First-principles data

HSE06 ΔSCF predicts that a C atom (bonded to 4 Si at 1.88 to 1.91 Å; 2.8 Å from the defect's centre; 1.3 Å into the 4H-SiC from the interface at the Si face (0001) of 4H-SiC) at interstitial H (charge 0; spin moment 1 μB; 1.5 Å into the amorphous SiO2 from the interface at the Si face (0001) of 4H-SiC) in a stack of nitrided SiO2 on the polar faces of 4H-SiC (remark: atoms' shifts narrowly missed their lab check; one small model of the interface; the mean of any spin-split line; includes a wider rearrangement of the stack; atoms move off their sites) has a C 1s CLS vs. the mean BE inside defect-free 4H-SiC of 0.16 eV. PBEsol ΔSCF on r²SCAN+rVV10 geometries gives a C atom (in C5HF6O2; bonded to O and 2 C; one of 2 alike) of reacted hexafluoroacetylacetone (enol) (split into C5HF6O2 (on Zr) and H (on O)) on hydroxylated m-ZrO₂(-111) at a bridging OH coverage of 4.5 nm⁻² (coverage 0.75 per nm²) (remark: not checked against measurements; other products may be lower; less sure, as electrons probably drifted into a level that the hole pulls down) a core-level C 1s binding-energy shift (relative to C bonded to O and 2 C in gaseous Hhfac, a mean over 2 such atoms) of -1.77 eV. HSE06 ΔSCF on r²SCAN+rVV10 geometries predicts that a C atom (bonded to H, 2 C and Ru; one of 5 alike) of adsorbed RuCp2 (with a ligand detached from its metal) on clean AlN(10-10) (coverage 1.08 per nm²) (remark: not checked against measurements; partly dissociated, with a bond stretched by over 18%) has a core-level C 1s binding-energy shift (relative to C bonded to H, 2 C and Ru in gaseous RuCp2) of 0.80 eV. PBEsol ΔSCF on r²SCAN+rVV10 geometries predicts that a C atom (in C2H5Ga; bonded to 3 H and C) of reacted GaEt3 (split into C2H5Ga (on N) and 2 × C2H5 (on Si)) on bare (0001) β-Si₃N₄ (coverage 0.67 per nm²) (remark: not checked against measurements; the surface is metastable, as it has a lower form; other products may be lower) has a carbon 1s core-electron binding energy shift (ΔCEBE) relative to the C site bonded to 3 H and one C in gaseous Ga(C2H5)3 of 0.84 eV. PBEsol ΔSCF on r²SCAN+rVV10 geometries gives a C atom (bonded to 3 H and N; one of 4 alike) of intact adsorbed Hf(NEtMe)4 on clean α-Al₂O₃(0001) slab (coverage 0.73 per nm²) (remark: not checked against measurements) a C 1s binding-energy shift relative to gas-phase Hf(NEtMe)4 (C bonded to 3 H and N), averaged over 4 atoms of this kind of -0.44 eV. r²SCAN ΔSCF on r²SCAN+rVV10 geometries gives a C atom (in C3H9OSi; bonded to 3 H and C) of the adsorbed product of the step O-H* + SiHMe(OEt)2 → O-SiHMe(OEt)* + EtOH on OH-terminated amorphous SiO₂ (4.1 OH nm⁻²) (coverage 0.69 per nm²) (remark: not checked against measurements; one small patch, and a learned potential made the glass; the surface is metastable, as it has a lower form; the product may have lower forms) a core-level C 1s binding-energy shift (relative to C bonded to 3 H and C in gaseous SiHMe(OEt)2) of -0.17 eV, an initial-state part of the C 1s shift (relative to C bonded to 3 H and C in gaseous SiHMe(OEt)2) of 0.54 eV and a final-state (screening) part of the C 1s shift (relative to C bonded to 3 H and C in gaseous SiHMe(OEt)2) of -0.71 eV. PBEsol ΔSCF on r²SCAN+rVV10 geometries gives a C atom (in C2H6GaO; bonded to 3 H and O) of the adsorbed product of the step O-GaMe2* + N2O → O-GaMe(OMe)* + N2 (earlier: GaMe3 binds at O-H and loses Me as CH4) on hydroxylated β-Ga2O3(010), with 5.8 terminal OH and 5.8 bridging OH per nm² (coverage 0.73 per nm²) (remark: not checked against measurements; the product may have lower forms) a ΔBE(C 1s) vs. C bonded to 3 H and Ga in GaMe3(g) of 1.54 eV. PBEsol ΔSCF on r²SCAN+rVV10 geometries predicts that a C atom (in C8H20N2Si; bonded to 3 H and C; one of 4 alike) of reacted SiH2(NEt2)2 (split into C8H20N2Si (on Ir) and 2 × H (on Ir)) on clean Ir(111) (coverage 0.63 per nm²) (remark: not checked against measurements; other products may be lower; a charge-transfer final state, so the main line may lie higher) has a core-level C 1s binding-energy shift (relative to C bonded to 3 H and C in gaseous SiH2(NEt2)2, after adding the adsorbate-free surface's work function) of 0.16 eV. PBEsol ΔSCF on r²SCAN+rVV10 geometries gives a C atom (bonded to H, C and N, and to Ta of the surface; one of 2 alike) of intact adsorbed pyrrole on uncovered, distorted (100) face of TaN in its cubic phase (coverage 0.65 per nm²) (remark: not checked against measurements; the thin slab distorts; the surface is metastable, as it has a lower form; the slab is probably too thin, so it may be 0.4 eV off) a core-level C 1s binding-energy shift (relative to C bonded to H, N and C in gaseous pyrrole, after adding the adsorbate-free surface's work function) of -2.30 eV. r²SCAN ΔSCF on r²SCAN+rVV10 geometries predicts that a C atom (bonded to 3 H and C; one of 3 alike) of intact adsorbed tBuCOOH on OH-terminated amorphous HfO₂ (6.7 OH nm⁻²) (coverage 0.84 per nm²) (remark: not checked against measurements; one small patch, and a learned potential made the glass; at best metastable, as a reacted form is lower) has a core-level C 1s binding-energy shift (relative to C bonded to 3 H and C in gaseous tBuCOOH, a mean over 3 such atoms) of -0.97 eV, an initial-state part of the C 1s shift (relative to C bonded to 3 H and C in gaseous tBuCOOH, a mean over 3 such atoms) of 0.25 eV and a final-state (screening) part of the C 1s shift (relative to C bonded to 3 H and C in gaseous tBuCOOH, a mean over 3 such atoms) of -1.22 eV. PBEsol ΔSCF on r²SCAN+rVV10 geometries gives a C atom (bonded to H, N and C, and to W of the surface; one of 2 alike) of intact adsorbed imidazole on bare W(110) (coverage 0.88 per nm²) (remark: not checked against measurements) a core-level C 1s binding-energy shift (relative to C bonded to H, C and N in gaseous imidazole, a mean over 2 such atoms, after adding the adsorbate-free surface's work function) of -1.42 eV. PBEsol ΔSCF on r²SCAN+rVV10 geometries predicts that a C atom (bonded to 3 H and Pt; one of 3 alike) of intact adsorbed Pt(MeCp)Me3 on bare Co(0001) (coverage 1.19 per nm²) (remark: not checked against measurements; at best metastable, as a reacted form is lower; the hole is probably overscreened in this small cell; a charge-transfer final state, so the main line may lie higher) has a C 1s binding energy plus the adsorbate-free surface's work function, minus the 1s binding energy of C bonded to 3 H and Pt in gas-phase Pt(MeCp)Me3 of -0.01 eV.